- Ni2PtSi4 [R-3m], (10-11) surface: the study of adsorption in HSE06+D4 (starting from r2SCAN's structures) adsorption energy ΔE_H calculated with HSE06+D4 -0.72 eV, adsorption energy E_ads of CH3 calculated using HSE06 with the D4 dispersion correction -0.59 eV, HSE06+D4 adsorption energy difference ΔE_H* − ΔE_CH3* -0.13 eV
- barite-type BaMnO4(210) surface: the study of adsorption in HSE06+D4 (starting from r2SCAN's structures) adsorption energy ΔE_H calculated with HSE06+D4 -1.90 eV
- LaCu4 [I-4m2], (100) surface: the study of adsorption in HSE06+D4 (starting from r2SCAN's structures) adsorption energy ΔE_H calculated with HSE06+D4 -1.03 eV
- BaS3(101) surface [P-42_1m]: the study of adsorption in HSE06+D4 (starting from r2SCAN+rVV10's structures) adsorption energy ΔE_H calculated with HSE06+D4 0.29 eV
- ScNi4In [F-43m], (100) surface: the study of adsorption in HSE06+D4 (starting from r2SCAN's structures) adsorption energy ΔE_H calculated with HSE06+D4 -0.80 eV, adsorption energy E_ads of CO calculated using HSE06 with the D4 dispersion correction -2.15 eV, HSE06+D4 adsorption energy difference ΔE_H* − ΔE_CO* 1.35 eV
- triclinic FeVO4(01-1) surface [P-1], slab: large: the study of adsorption in HSE06+D4 (starting from r2SCAN's structures) adsorption energy ΔE_H calculated with HSE06+D4 -1.22 eV
- BaSc2Bi2O(100) surface [P4/mmm], slab: large: the study of adsorption in HSE06+D4 (starting from r2SCAN's structures) (remark: at this coverage) adsorption energy ΔE_H calculated with HSE06+D4 -0.52 eV
- Ag2CdGeTe2Se2(100) surface [C2]: the study of adsorption in HSE06+D4 (starting from r2SCAN+rVV10's structures) adsorption energy ΔE_H calculated with HSE06+D4 1.13 eV
- ZrNi2Si2(103) surface [I4/mmm]: the study of adsorption in HSE06+D4 (starting from r2SCAN's structures) adsorption energy ΔE_H calculated with HSE06+D4 -0.49 eV, adsorption energy E_ads of CH3 calculated using HSE06 with the D4 dispersion correction -0.02 eV, HSE06+D4 adsorption energy difference ΔE_H* − ΔE_CH3* -0.47 eV
- Zr2BN(100) surface [I4_1/amd]: the study of adsorption in HSE06+D4 (starting from r2SCAN's structures) adsorption energy ΔE_H calculated with HSE06+D4 -0.95 eV
- CaPd3Bi2(20-1) surface [C2/m]: the study of adsorption in HSE06+D4 (starting from r2SCAN's structures) adsorption energy ΔE_H calculated with HSE06+D4 -0.02 eV, adsorption energy ΔE_S calculated with HSE06+D4 -1.59 eV, HSE06+D4 adsorption energy difference (H minus S) 1.57 eV
- Hf2ZrGe2 [Cmmm], (311) surface: the study of adsorption in HSE06+D4 (starting from r2SCAN's structures) adsorption energy ΔE_H calculated with HSE06+D4 -1.46 eV, adsorption energy E_ads of OH calculated using HSE06 with the D4 dispersion correction -2.598 eV, HSE06+D4 adsorption energy difference ΔE_H* − ΔE_OH* 1.14 eV
- BeGeP2(110) surface [I-42d]: the study of adsorption in HSE06+D4 (starting from r2SCAN+rVV10's structures) adsorption energy ΔE_H calculated with HSE06+D4 -0.56 eV
- Ba2MgP2 [Cmc21], (130) surface: the study of adsorption in HSE06+D4 (starting from r2SCAN+rVV10's structures) adsorption energy ΔE_H calculated with HSE06+D4 0.40 eV
- Ir2ZrSi [Cmcm], (112) surface: the study of adsorption in HSE06+D4 (starting from r2SCAN's structures) adsorption energy ΔE_H calculated with HSE06+D4 -1.10 eV
- BaCaTi2O6(010) surface [Amm2], slab: large: the study of adsorption in HSE06+D4 (starting from r2SCAN's structures) adsorption energy ΔE_H calculated with HSE06+D4 -0.01 eV
- NiCuSb2 [P-3m1], (10-10) surface: the study of adsorption in HSE06+D4 (starting from r2SCAN's structures) adsorption energy ΔE_H calculated with HSE06+D4 0.04 eV, adsorption energy E_ads of CO calculated using HSE06 with the D4 dispersion correction -0.73 eV, HSE06+D4 adsorption energy difference ΔE_H* − ΔE_CO* 0.77 eV
- B1 NbC(100) surface: the study of adsorption in HSE06+D4 (starting from r2SCAN's structures) adsorption energy ΔE_H calculated with HSE06+D4 0.273 eV
- Sn(SCN)2(100) surface [P-1]: the study of adsorption in HSE06+D4 (starting from r2SCAN+rVV10's structures) adsorption energy ΔE_H calculated with HSE06+D4 1.11 eV
- LaNiRhIn [Pmma], (001) surface: the study of adsorption in HSE06+D4 (starting from r2SCAN's structures) adsorption energy ΔE_H calculated with HSE06+D4 -0.24 eV, adsorption energy E_ads of CO calculated using HSE06 with the D4 dispersion correction -0.41 eV, HSE06+D4 adsorption energy difference ΔE_H* − ΔE_CO* 0.17 eV
- W3B2(201) surface [P4/mbm]: the study of adsorption in HSE06+D4 (starting from r2SCAN's structures) adsorption energy ΔE_H calculated with HSE06+D4 -0.89 eV
- Cu4HfTe4 [I-42m], (101) surface: the study of adsorption in HSE06+D4 (starting from r2SCAN+rVV10's structures) (remark: at this coverage) adsorption energy ΔE_H calculated with HSE06+D4 0.80 eV
- CaTh3As4(100) surface [Pm-3m]: the study of adsorption in HSE06+D4 (starting from r2SCAN's structures) adsorption energy ΔE_H calculated with HSE06+D4 0.17 eV, adsorption energy ΔE_N calculated with HSE06+D4 -0.33 eV, HSE06+D4 adsorption energy difference (H minus N) 0.50 eV
- Zr3SiO(010) surface [Cmcm]: the study of adsorption in HSE06+D4 (starting from r2SCAN's structures) adsorption energy ΔE_H calculated with HSE06+D4 -1.12 eV